DFT-r2SCAN gives an O atom (bonded to 3 In and 1 Zn; 2.78 Å from the defect) at an O vacancy with one H 3.3 Å away (charge -1; as H on metal; the missing O was bonded to 3 In and 1 Zn; the metals nearest to the vacant site are In at 1.8 Å, In at 1.9 Å, In at 2.0 Å, In at 3.4 Å and In at 3.5 Å) in amorphous indium zinc oxide with an atomic In:Zn ratio of 2:1 (remark: not checked against measurements; a learned potential made the glass; metals trap two of the electrons, and in HSE06 such forms are almost never as stable as charge +1; without the cell's charged background, about 0.2 eV higher per unit of positive charge; with the core hole its sign may differ) an initial-state O 1s core-level shift (CLS) from the mean O binding energy in the defect-free film of 0.56 eV and a defect-induced initial-state shift in the O 1s binding energy of the same atom of 0.34 eV. DFT-r2SCAN predicts that an O atom (bonded to 2 Ga and 1 Zn; 2.70 Å from the defect) at interstitial H (charge -1; as a hydroxyl; nearest metals Zn at 2.4 Å, Ga at 2.4 Å, Ga at 2.4 Å, Ga at 2.5 Å and Ga at 2.7 Å) in amorphous oxide with a metal composition of In:Ga:Zn = 1:4:1 (remark: not checked against measurements; a learned potential made the glass; metals trap two of the electrons, and in HSE06 such forms are almost never as stable as charge +1; includes a lasting rearrangement of the glass; without the cell's charged background, about 0.2 eV higher per unit of positive charge; with the core hole its sign may differ) has an initial-state O 1s core-level shift (CLS) from the mean O binding energy in the defect-free film of -0.40 eV and a defect-induced initial-state shift in the O 1s binding energy of the same atom of 0.48 eV. DFT-r2SCAN predicts that an O atom (bonded to 3 In; 3.84 Å from the defect) at an O vacancy holding one H (charge +1; as H on metal; the missing O was bonded to 4 In; nearest metals In at 2.0 Å, In at 2.4 Å, In at 2.4 Å, In at 2.9 Å and In at 3.4 Å) in amorphous indium zinc oxide with an atomic In:Zn ratio of 5:1 (remark: not checked against measurements; a learned potential made the glass; without the cell's charged background, about 0.2 eV higher per unit of positive charge; with the core hole its sign may differ) has an initial-state O 1s core-level shift (CLS) from the mean O binding energy in the defect-free film of 0.27 eV and a defect-induced initial-state shift in the O 1s binding energy of the same atom of 0.04 eV. DFT-r2SCAN predicts that an O atom (bonded to 1 In and 2 Ga; 3.68 Å from the defect) at an O vacancy with one H 2.1 Å away (charge -1; as H on metal; the missing O was bonded to 1 Ga and 3 Zn; the metals nearest to the vacant site are Ga at 1.7 Å, Zn at 1.8 Å, Zn at 2.0 Å, Zn at 2.6 Å and Zn at 2.7 Å) in a-InGaZnO4 (cooling rate 270 K/ps) (remark: not checked against measurements; a learned potential made the glass; it may ionize in a larger cell; metals trap two of the electrons, and in HSE06 such forms are almost never as stable as charge +1; includes a lasting rearrangement of the glass; without the cell's charged background, about 0.2 eV higher per unit of positive charge; with the core hole its sign may differ) has an initial-state O 1s core-level shift (CLS) from the mean O binding energy in the defect-free film of -0.38 eV and a defect-induced initial-state shift in the O 1s binding energy of the same atom of -0.01 eV. DFT-r2SCAN predicts that an O atom (of a hydroxyl; neighbours Ga at 1.89 Å (which has 4 O), Ga at 2.03 Å (6 O); H at 0.974 Å; 0.97 Å from the defect) at interstitial H (charge +1; as a hydroxyl; nearest metals Ga at 2.3 Å, Ga at 2.5 Å, Ga at 2.5 Å, Ga at 2.7 Å and Ga at 3.2 Å) in amorphous indium gallium oxide with an atomic In:Ga ratio of 1:5 (remark: not checked against measurements; a learned potential made the glass; without the cell's charged background, about 0.2 eV higher per unit of positive charge; with the core hole its sign may differ) has an initial-state O 1s core-level shift (CLS) from the mean O binding energy in the defect-free film of 0.83 eV and a defect-induced initial-state shift in the O 1s binding energy of the same atom of 1.31 eV. DFT-r2SCAN gives an O atom (bonded to 3 Ga; 2.75 Å from the defect) at interstitial H (charge -1; as H on metal; nearest metals Ga at 1.5 Å, Ga at 2.4 Å, Ga at 2.8 Å, Ga at 3.1 Å and Ga at 3.3 Å) in amorphous oxide with a metal composition of In:Ga:Zn = 2:3:1 (remark: not checked against measurements; a learned potential made the glass; usually not the lowest form at this charge; includes a lasting rearrangement of the glass; without the cell's charged background, about 0.2 eV higher per unit of positive charge; with the core hole its sign may differ) an initial-state O 1s core-level shift (CLS) from the mean O binding energy in the defect-free film of -1.03 eV and a defect-induced initial-state shift in the O 1s binding energy of the same atom of -0.12 eV. DFT-r2SCAN gives an O atom (bonded to 3 Ga; 2.79 Å from the defect) at interstitial H (charge -1; as a hydroxyl; nearest metals Ga at 2.4 Å, Ga at 2.5 Å, Zn at 2.8 Å, Ga at 2.9 Å and Ga at 3.0 Å) in amorphous gallium zinc oxide with an atomic Ga:Zn ratio of 5:1 (remark: not checked against measurements; a learned potential made the glass; metals trap two of the electrons; includes a lasting rearrangement of the glass; without the cell's charged background, about 0.2 eV higher per unit of positive charge; with the core hole its sign may differ) an initial-state O 1s core-level shift (CLS) from the mean O binding energy in the defect-free film of -0.17 eV and a defect-induced initial-state shift in the O 1s binding energy of the same atom of -0.23 eV. DFT-r2SCAN gives an O atom (bonded to 4 In; to 3 In without the defect; 3.67 Å from the defect) at an O vacancy (charge 0; the missing O was bonded to 3 In; nearest metals In at 1.9 Å, In at 2.0 Å, In at 2.3 Å, In at 2.5 Å and In at 3.4 Å) in am-In2O3 (remark: not checked against measurements; a learned potential made the glass; it may ionize in a larger cell; includes a lasting rearrangement of the glass; with the core hole its sign may differ) an initial-state O 1s core-level shift (CLS) from the mean O binding energy in the defect-free film of 0.46 eV and a defect-induced initial-state shift in the O 1s binding energy of the same atom of 0.70 eV. DFT-r2SCAN gives an O atom (bonded to 1 In and 2 Ga; 3.59 Å from the defect) at an O vacancy (charge +2; the missing O was bonded to 1 In and 2 Ga; nearest metals Ga at 2.2 Å, Ga at 2.3 Å, In at 2.5 Å, Ga at 2.8 Å and Ga at 3.6 Å) in amorphous indium gallium oxide with an atomic In:Ga ratio of 1:1 (remark: not checked against measurements; a learned potential made the glass; without the cell's charged background, about 0.2 eV higher per unit of positive charge; with the core hole its sign may differ) an initial-state O 1s core-level shift (CLS) from the mean O binding energy in the defect-free film of 0.39 eV and a defect-induced initial-state shift in the O 1s binding energy of the same atom of 0.09 eV. DFT-r2SCAN gives an O atom (bonded to 1 In and 2 Ga; to 1 In and 3 Ga without the defect; 3.92 Å from the defect) at an O vacancy with one H 2.6 Å away (charge -1; as H on metal; the missing O was bonded to 2 In and 1 Ga; the metals nearest to the vacant site are In at 1.4 Å, In at 1.9 Å, Ga at 2.2 Å, In at 3.4 Å and In at 3.4 Å) in amorphous indium gallium oxide with an atomic In:Ga ratio of 2:1 (remark: not checked against measurements; a learned potential made the glass; metals trap two of the electrons, and in HSE06 such forms are almost never as stable as charge +1; without the cell's charged background, about 0.2 eV higher per unit of positive charge; with the core hole its sign may differ) an initial-state O 1s core-level shift (CLS) from the mean O binding energy in the defect-free film of 0.09 eV and a defect-induced initial-state shift in the O 1s binding energy of the same atom of 0.22 eV. DFT-r2SCAN gives an O atom (bonded to 2 In and 2 Zn; 3.68 Å from the defect) at interstitial H (charge -1; as a hydroxyl; nearest metals Zn at 2.5 Å, Zn at 2.6 Å, Zn at 2.6 Å, In at 2.7 Å and In at 2.7 Å) in amorphous In-Zn oxide (In:Zn = 1:2) (remark: not checked against measurements; a learned potential made the glass; it may ionize in a larger cell; metals trap two of the electrons, and in HSE06 such forms are almost never as stable as charge +1; includes a lasting rearrangement of the glass; without the cell's charged background, about 0.2 eV higher per unit of positive charge; with the core hole its sign may differ) an initial-state O 1s core-level shift (CLS) from the mean O binding energy in the defect-free film of 0.02 eV and a defect-induced initial-state shift in the O 1s binding energy of the same atom of -0.02 eV. DFT-r2SCAN predicts that an O atom (bonded to 4 In; 3.92 Å from the defect) at an O vacancy holding one H (charge +1; as H on metal; the missing O was bonded to 1 In and 3 Zn; nearest metals Zn at 2.0 Å, In at 2.2 Å, Zn at 2.3 Å, In at 3.0 Å and Zn at 3.1 Å) in amorphous indium zinc oxide with an atomic In:Zn ratio of 1:1 (remark: not checked against measurements; a learned potential made the glass; includes a lasting rearrangement of the glass; without the cell's charged background, about 0.2 eV higher per unit of positive charge; with the core hole its sign may differ) has an initial-state O 1s core-level shift (CLS) from the mean O binding energy in the defect-free film of -0.11 eV and a defect-induced initial-state shift in the O 1s binding energy of the same atom of 0.07 eV. DFT-r2SCAN predicts that an O atom (neighbours Ga at 1.81 Å (which has 4 O), In at 2.14 Å (6 O), In at 2.21 Å (5 O); 3.12 Å from the defect) at an O vacancy (charge 0; the missing O was bonded to 1 In, 1 Ga and 2 Zn; nearest metals Ga at 1.7 Å, Zn at 2.0 Å, In at 2.4 Å, Zn at 2.5 Å and Ga at 3.2 Å) in amorphous oxide with a metal composition of In:Ga:Zn = 3:2:1 (remark: not checked against measurements; a learned potential made the glass; with the core hole its sign may differ) has an initial-state O 1s core-level shift (CLS) from the mean O binding energy in the defect-free film of -0.15 eV and a defect-induced initial-state shift in the O 1s binding energy of the same atom of -0.89 eV. DFT-r2SCAN gives an O atom (bonded to 1 In and 3 Zn; 3.56 Å from the defect) at an O vacancy holding one H (charge -1; as H on metal; the missing O was bonded to 1 In and 3 Zn; nearest metals Zn at 1.6 Å, Zn at 1.9 Å, In at 2.1 Å, Zn at 2.5 Å and Zn at 3.1 Å) in amorphous In-Zn oxide (In:Zn = 1:5) (remark: not checked against measurements; a learned potential made the glass; it may ionize in a larger cell; metals trap two of the electrons, and in HSE06 such forms are almost never as stable as charge +1; without the cell's charged background, about 0.2 eV higher per unit of positive charge; with the core hole its sign may differ) an initial-state O 1s core-level shift (CLS) from the mean O binding energy in the defect-free film of 0.15 eV and a defect-induced initial-state shift in the O 1s binding energy of the same atom of -0.35 eV. DFT-r2SCAN gives an O atom (bonded to 2 Ga and 1 Zn; 3.60 Å from the defect) at an O vacancy (charge 0; the missing O was bonded to 1 Ga and 3 Zn; nearest metals Zn at 1.2 Å, Ga at 1.4 Å, Zn at 3.0 Å, Zn at 3.2 Å and Ga at 3.2 Å) in amorphous oxide with a metal composition of In:Ga:Zn = 1:3:2 (remark: not checked against measurements; a learned potential made the glass; includes a lasting rearrangement of the glass; with the core hole its sign may differ) an initial-state O 1s core-level shift (CLS) from the mean O binding energy in the defect-free film of 0.15 eV and a defect-induced initial-state shift in the O 1s binding energy of the same atom of -0.06 eV. DFT-r2SCAN gives an O atom (bonded to 1 Ga and 3 Zn; 3.43 Å from the defect) at interstitial H (charge -1; as a hydroxyl; nearest metals Zn at 2.2 Å, Zn at 2.4 Å, Zn at 2.4 Å, Zn at 2.4 Å and Zn at 2.8 Å) in amorphous gallium zinc oxide with an atomic Ga:Zn ratio of 1:5 (remark: not checked against measurements; a learned potential made the glass; it may ionize in a larger cell; metals trap two of the electrons, and in HSE06 such forms are almost never as stable as charge +1; includes a lasting rearrangement of the glass; without the cell's charged background, about 0.2 eV higher per unit of positive charge; with the core hole its sign may differ) an initial-state O 1s core-level shift (CLS) from the mean O binding energy in the defect-free film of 0.50 eV and a defect-induced initial-state shift in the O 1s binding energy of the same atom of 0.10 eV.